MgZnO2 in R-3m, (11-20) surface, 9.1 Å film by rSCAN => ionization potential 5.13 eV
PbBr2 in P63mc, sheet, 1 layer by rev-vdW-DF2 => ionization potential 7.19 eV
matlockite-type BaFI in P4/nmm, (100) surface, 6.9 Å film by HSE06@PBE => ionization potential 5.44 eV
ZrSSe, sheet by HSE06 => ionization potential 6.55 eV
Ag2ClBr in R-3m, (11-20) surface, 8.1 Å film by HSE06@PBE => ionization potential 6.84 eV
(010) Ga3P2As surface in No. 8, 11.7 Å thick film by PBE+D3(BJ) => ionization potential 5.18 eV
(11-20) CdHgSeTe surface in No. 156, 6.8 Å thick film by HSEsol => ionization potential 5.95 eV
GeBiSbTe4 in No. 160, sheet, 1 monolayer by rev-vdW-DF2 (remark: doubtful) => ionization potential 5.37 eV
(110) zinc-blende SnGe surface, 8.6 Å film with H-terminated surfaces by PBEsol => ionization potential 4.46 eV
ZrSnS4 in No. 12, sheet, 2 layers thick by LAK => ionization potential 7.03 eV
(100) Ga5As2Sb3 surface in No. 44, 6.3 Å thick film by HSEsol => ionization potential 5.18 eV
Bi2Sb2Se3Te3 in No. 12, sheet, 2 layers thick by PBE+D3(BJ) => ionization potential 4.99 eV
Bi2Te2S in No. 166, sheet, 2 layers thick by HSE06@PBE => ionization potential 5.23 eV
CuInO2 in P3m1, (11-20) surface, 3.5 Å film by PBE => ionization potential 5.03 eV
hexagonal GaTe in P63/mmc, sheet, 2 layers by PBE+D3(BJ) => ionization potential 4.89 eV [experimental value: GaTe (C2/m): ionisation energy = 4.95 eV]
r-BN in R3m, sheet, 4 layers by HSE06 (remark: doubtful) => ionization potential 6.68 eV
PbCO3, (010) film, ca. 8 Å thick, outermost oxygen exchanged for selenium by WC => ionization potential 5.11 eV
InAlN2 in I-42d, (110) surface, 6.6 Å film by LDA => ionization potential 5.53 eV
(010) CaMgC4 surface in No. 8, 7.4 Å thick film by LAK => ionization potential 6.32 eV
Cr2O2BrCl, sheet by PBE+U => ionization potential 6.40 eV
(100) WHfO4 surface in No. 31, 4.6 Å thick film by PBE => ionization potential 2.74 eV
(11-20) InGaZnO4 surface in No. 160, 6.7 Å thick film by PBEsol => ionization potential 6.47 eV
(100) HfZrO4 surface in No. 65, 6.8 Å thick film by r²SCAN => ionization potential 7.70 eV
ZnI2 in P42/nmc, sheet, 2 layers by rVV10 => ionization potential 5.98 eV
tetradymite-type Bi2Se2Te, sheet, 2 layers thick by PBEsol+D3(BJ) => ionization potential 5.34 eV
Pt4SeS7 in P3m1, sheet, 1 layer by r²SCAN+D3(BJ) (remark: doubtful) => ionization potential 6.60 eV
(100) theta-Al2O3 surface, 17.4 Å thick film by HSEsol => ionization potential 8.21 eV
YScO3 in P21/m, (010) surface, 7.5 Å film by PBEsol => ionization potential 4.88 eV
Mg3H2Cl4, (100) film, about 7 Å thick (on the ordered crystal's own axes), with Br for the outermost Cl by PBEsol => ionization potential 7.22 eV
(100) TiVO4 surface in No. 31, 7.3 Å thick film by r²SCAN => ionization potential 4.46 eV
(0001) beta-Si3N4 surface, 4.4 Å thick film by LAK => ionization potential 6.00 eV
CdCl2 in No. 166, sheet, 3 layers thick by PBE+D3(BJ) => ionization potential 7.96 eV